Calculated properties

According to DFT-r2SCAN, an Ag contact to Ge (110) has an interfacial energy of 0.832 J/m².
According to DFT-r2SCAN, the (201) surface of Ho-Ni-Al compound HoNi₄Al (Cmmm) (ISPIN = 1) has a work function Φ of 4.09 eV.